DFT results

Ag5Pd6Sb [Immm]
functional: DFT (r2SCAN)
mean atomic volume: 16.4 Å³/atom

Sc7Si2Te2 [Imm2]
functional: r2SCAN+rVV10
mean atomic volume: 22.0 Å³/atom

LiY27B53 [P-6m2]
functional: DFT (r2SCAN)
mean atomic volume: 12.3 Å³/atom

Co8BO16P3F4 [P1]
functional: r2SCAN+U
mean atomic volume: 10.7 Å³/atom

Sn2TiO6 [P42/mnm]
functional: DFT (r2SCAN)
mean atomic volume: 11.5 Å³/atom

Ti4SiN2 [P63/mmc]
functional: DFT (r2SCAN)
mean atomic volume: 12.4 Å³/atom

Ag3La3Sb4 [I-43d]
functional: DFT (r2SCAN)
mean atomic volume: 26.8 Å³/atom

Al8Cu4Tb [I4/mmm]
functional: DFT (r2SCAN)
mean atomic volume: 15.0 Å³/atom

NbTi2Ge2 [P4/mbm]
functional: DFT (r2SCAN)
mean atomic volume: 16.1 Å³/atom

W5Ta4 [I4/mmm]
functional: DFT (r2SCAN)
mean atomic volume: 16.7 Å³/atom

Sn8Zn3Cd4NiSb16 [I-4]
functional: r2SCAN+rVV10
mean atomic volume: 32.3 Å³/atom

SnGaS3 [P-31m]
functional: r2SCAN+rVV10
mean atomic volume: 22.5 Å³/atom

Pb3Na2S4 [C2/m]
functional: optB86b-vdW
mean atomic volume: 27.5 Å³/atom

AgGaGe2Se6 [Cc]
functional: r2SCAN+rVV10
mean atomic volume: 26.4 Å³/atom

Hf2Sr3O7 [Pbcn]
functional: r2SCAN+rVV10
mean atomic volume: 14.4 Å³/atom

Th4Ce3O14 [C2/m]
functional: DFT (r2SCAN)
mean atomic volume: 14.1 Å³/atom

NbTiBiO6 [P1]
functional: hybrid DFT (HSE06)
mean atomic volume: 13.4 Å³/atom

Sr2SiTe2Se2 [P21/m]
functional: DFT (r2SCAN)
mean atomic volume: 31.0 Å³/atom

TiGeO4 [Cmcm]
functional: DFT (r2SCAN)
mean atomic volume: 11.6 Å³/atom

Si2Te3 [P-31m]
functional: r2SCAN+D4
mean atomic volume: 28.5 Å³/atom

GaMgLuS4 [Imma]
functional: DFT (r2SCAN)
mean atomic volume: 21.6 Å³/atom

BiY3O [Pm-3m]
functional: r2SCAN+rVV10
mean atomic volume: 21.9 Å³/atom

Ca2MoO5 [C2]
functional: hybrid DFT (HSE06)
mean atomic volume: 15.1 Å³/atom

AlIn2Sb3 [I-4m2]
functional: r2SCAN+rVV10
mean atomic volume: 32.7 Å³/atom